Calculated properties

Q: What does RPBE give for H diffusion along the coincidence interface of Rh(111) with O-terminated α-quartz SiO2(0001) (13:4 heterointerface supercell, azimuthal angle 13.9°, misfit strain of -1.5% and -1.5% accommodated in SiO2) (remark: the same calculation in r2SCAN missed its lab check; an idealized interface; some host atoms leave their sites in the lowest form; a lower state lies just beyond the searched zone)?
A: The interstitial H energy relative to the most stable H site there is 0.00 eV.